- Σ77 (8-23)[11-2] symmetric tilt grain boundary in fcc Rh: PBEsol (remark: not checked against measurements; a lower structure may exist; may depend on the cell's size) ideal work of separation 4.40 J/m²
- Σ3 [1-10] asymmetric tilt grain boundary with (11 11 -7)/(-1 -1 17) boundary planes in fcc Cu: PBEsol (remark: not checked against measurements) ideal work of separation 3.07 J/m²
- bcc iron Σ17(334)[1-10] symmetrical tilt grain boundary: r²SCAN (remark: not checked against measurements; r2SCAN probably overstates its magnetism) ideal work of separation 4.03 J/m²
- the (023) twin boundary in C54 TiSi2, with a the shortest axis and c the longest: r²SCAN (remark: not checked against measurements) ideal work of separation 2.62 J/m²
- Σ3 (77-2)/(1 1 10) [1-10] asymmetric tilt GB in bcc Ta: RPBE (remark: not checked against measurements) ideal work of separation 3.88 J/m²
- the Al-terminated θ-CuAl2(110) / 11.5 C atoms per nm² / Al2-terminated θ-CuAl2(110) junction, listed from the bottom up, close-packed rows parallel: PBEsol (remark: the same calculation in r2SCAN missed its lab check; an idealized interface; the parted faces rebuild; a lower structure may exist) lowest work of separation over all cuts 2.56 J/m²
- W/Si/W sandwich with bcc (110) leads and an Si coverage of 7 atoms/nm², listed from the bottom up, close-packed rows parallel: RPBE (remark: the same calculation in r2SCAN missed its lab check; an idealized interface; the parted faces rebuild; a lower structure may exist) lowest work of separation over all cuts 4.63 J/m²
- hcp Ru(0001) / 3.5 N atoms nm⁻² / hcp Ru(0001), listed from the bottom up, close-packed rows parallel: r²SCAN (remark: this method missed its lab check; an idealized interface) lowest work of separation over all cuts 4.23 J/m²